formula  symmetry  case  theory  remark  result  experiment
potassium lanthanum sulfide  R3̄m  +1.5% uniaxial strain along [1-100]  r²SCAN  without LO-TO splitting  highest phonon wavenumber at q = 0 (without LO–TO splitting) 241 cm-1  -
palladium tetrafluoride  Fdd2  +2.4% biaxial strain in the (001) plane  r²SCAN  without LO-TO splitting  highest phonon wavenumber at q = 0 (without LO–TO splitting) 667 cm-1  -
LaCo₃Pd₂  Cmmm  -  HISS  -  cell volume per atom 17.7 Å3/atom  -
NaLi₂TlI₄  Cmmm  -  HSE  -  calculated band gap E_g 3.75 eV  -
Nb₂Mn  I4/mcm  -  HISS  -  total magnetic moment per atom 0.51 μB/atom  -
LaHfPd₂Ga₂  P3̄m1  -  MACE-MPA-0 (machine-learned potential)  -  formation energy per atom -0.80 eV atom⁻¹  -
zinc oxide  P6₃mc  -  r²SCAN  -  crystal density 5.726 g/cc; average nearest-neighbor distance 1.971 Å; lattice parameter a 3.224 Å; unit-cell parameter c 15.73 Å; mean bond length between the O site and its 4 nearest neighbours 1.972 Å  ZnO (zincite, P63mc): density 5.606 g/cm³
CeZrPd₂Sb₂  C2/m  -1.5% uniaxial strain along [11-20]  GGA-PBEsol  -  cell volume per atom 21.0 Å3/atom  -
YNiMnZn  R3m  -  GGA-PBEsol  -  C12 74.98 GPa; C13 47.39 GPa; C33 109.8 GPa; C44 28.30 GPa; maximum local spin moment 3.036 μB; polycrystalline Poisson's ratio ν (Hill average) 0.311  -
Hf₂ZrS₄Se₂  P3m1  -  LDA  doubtful: the gap is so narrow that the bands may be inverted  electron band mass 0.44 mₑ  -
GaAl₄As₅  Cm  -  r²SCAN+D4+SOC  -  calculated band gap E_g 1.70 eV  -
MnSnF6  P-1  -  r²SCAN  not the ground state  maximum local spin moment 4.432 μB  -
Hf₂SiGe  Pmn2₁  -  r²SCAN  -  average DOS within approximately ±0.4 eV of the Fermi level 0.245 states/eV per atom; highest Gamma-point phonon wavenumber of the calculated cell 354.4 cm-1; enthalpy of mixing ΔH_mix from the Pnma end members HfSi and HfGe 12.00 meV atom⁻¹  -
La2AuAg3  Pmm2  -  OFR2  -  formation energy per atom -0.45 eV atom⁻¹  -
NbTaW₂Si₂  Fmm2  -  HSE  -  cell volume per atom 15.1 Å3/atom  -
InAl₇As₅Bi₃  R3m  -  r²SCAN  -  crystal density 5.051 g/cc; average nearest-neighbor distance 2.521 Å; lattice parameter a 4.229 Å; unit-cell parameter c 83.11 Å; mean bond length between the Bi site and its 4 nearest neighbours 2.692 Å  -
Al₃BN₂P₂  P4̄m2  +1.6% biaxial strain in the (001) plane  GGA-PBEsol  -  frequency of the lowest Γ-point optical mode (negative values denote imaginary frequencies) 167.4 cm-1  -
PbGeO4  I-4m2  -  PBEsol+D3(BJ)  -  cell volume per atom 13.0 Å3/atom  -
Sn₂PtS₆  C2/m  -  rVV10  without LO-TO splitting  highest phonon wavenumber at q = 0 (without LO–TO splitting) 316 cm-1  -
PbBi₂SnO₆  R3  -  MS-PBEl  -  calculated minimum direct energy gap 2.693 eV  -
ReFe₂Ni  P4/mmm  at 2.5 GPa  PBEsol+SOC  -  total magnetic moment per atom 0.49 μB/atom  -
Ba₂STe  P4/mmm  -  HSE  -  crystal density 4.670 g/cc; average nearest-neighbor distance 3.379 Å; lattice parameter a 4.778 Å; unit-cell parameter c 6.765 Å; shortest Ba nearest-neighbor distance 3.379 Å  -
Ni₂CuAl₃  P3̄m1  -  MACE-MPA-0 (machine-learned potential)  -  formation energy per atom -0.51 eV atom⁻¹  -
NiGaSn  F4̄3m  -  HSE  doubtful: it includes the strain energy of another functional's geometry  formation energy per atom -0.31 eV atom⁻¹  -